First-principles data

As-site-doped AlAs (F-43m) with 3.4×10²⁰ S atoms per cm³ (1.56% of that sublattice) (periodically repeated neutral dopants, lattice constants fixed at the undoped r2SCAN values, no SOC) was studied in DFT (r2SCAN) (remark: not checked against measurements), where its Fermi level position above the CBM (pristine host, same electron density, compensating jellium) equals 0.219 eV.